crystal	space group	method	result
cubic Zr2C	-	r²SCAN	shear modulus μ 72.3 GPa; elastic modulus (E) 184 GPa; Poisson's ratio 0.27; ρ 6.16 g/cm3; inverse volume compressibility 133 GPa; universal anisotropic index 1.1
Mg(NH3)2Cl2	Imma, No. 74	r²SCAN+rVV10	Vzz at the Mg nucleus -3.20 ×10²¹ V/m²; asymmetry parameter of the electric field gradient at Mg 0.08; size of the Mg NMR quadrupolar coupling CQ 15.4 MHz; highest ν_NQR(Mg) 4.61 MHz; Vzz at the N nucleus -6.39 ×10²¹ V/m²; asymmetry parameter of the electric field gradient at N 0.01